Simulation summary

Task: estimate the DFT (r2SCAN) result for Mn3FeCo4 [P4/mmm].
Answer: magnetic moment 2.1 μ_B/atom

Q: What does hybrid DFT (HSE06) give for ZnPt3O6 [Cmmm]?
A: The calculated direct band gap is 1.28 eV.

Task: estimate the r²SCAN+rVV10 result for the (010) face of orthorhombic Ba3Sb2O [Pbam, #55].
Answer: CBM depth below vacuum (semi-local functional) 1.19 eV and ionization potential (semilocal DFT) 1.85 eV

Q: What does HSE06, of the electrons alone, at long wavelengths give for monoclinic indium orthovanadate [C2/m, #12]?
A: The birefringence is 0.008 and the refractive index is 1.906.

Task: estimate the r²SCAN+U result for cubic MoCeF6 [Fm-3m, #225].
Answer: density 3.49 g cm⁻³ and E_compound − E_competing phases 88 meV/atom

Q: What does DFT (r2SCAN) give for Ti2N [Fd-3m]?
A: The density is 4.92 g cm⁻³, the E_compound − E_competing phases is 90 meV/atom, the cohesive energy (E_coh) is 6.09 eV per atom and the density of states at the Fermi energy is 0.76 per eV per atom.
As measured, Ti2N (P42/mnm) has a density of 4.913 g/cm³ (X-ray density).

Task: estimate the the study of adsorption in BEEF-vdW (on RPBE's structures) result for the (100) face of monoclinic Zr4HfN [C2/c, #15].
Answer: BEEF-vdW ensemble standard deviation of the CO adsorption energy 0.36 eV

Task: estimate the DFT (r2SCAN) result for the (001) face of monoclinic lithium magnesium borate (LiMgBO3) [C2/c, #15].
Answer: VBM depth below vacuum 6.4 eV

Q: What does DFT (r2SCAN) give for rhombohedral GaFe [R-3m, #166]?
A: The bulk elastic modulus is 129 GPa.

Task: estimate the r²SCAN+rVV10 result for monoclinic BiErCl6 [C2, #5].
Answer: bulk elastic modulus 13 GPa

Task: estimate the r²SCAN+rVV10 result for the (111) face of cubic Cr3Nb3N [Fd-3m, #227].
Answer: E_surf 2.7 J m-2

Task: estimate the DFT (r2SCAN) result for tetragonal AlZn3Rh4 [P4/mmm, #123].
Answer: enthalpy of formation -0.7 eV per atom

Q: What does DFT (r2SCAN) give for the (212) face of orthorhombic Sn3Co2Fe [Pmma, #51]?
A: The electron work function is 4.4 eV.

Q: What does DFT (r2SCAN) give for orthorhombic Hf2CaSrO6 [Imm2, #44]?
A: The optical dielectric constant calculated with r2SCAN is 4.08.

Task: estimate the DFT (r2SCAN) result for orthorhombic SnNbTi2 [Cmcm, #63].
Answer: density 7.09 g cm⁻³, E_compound − E_competing phases -51 meV/atom, cohesive energy (E_coh) 5.12 eV per atom and density of states at the Fermi energy 0.87 per eV per atom

Q: What does derived from HSE06, and from the study of doping limits (r²SCAN+rVV10, against HSE06's band edges) give for tetragonal AlCd2AgTe4 [I-42m, #121]?
A: The separation of the n-type and p-type Fermi-level pinning energies is 0.79 eV.